Calculated properties

Q: What does LDA (VWN) give for PtLi$_7$ (space group Fm$\bar{3}$m, No. 225) (+3% equibiaxial strain in (001))?
A: The theoretical electronic band gap is 0.00 eV.

Task: estimate the PBEsol+SOC result for Sn$_2$Ge$_2$SeTe$_3$ (space group Cm, No. 8) (under +4.5% shear between [010] and [001]) (remark: doubtful: the gap is so narrow that the bands may be crossed or inverted).
Answer: theoretical electronic band gap 0.03 eV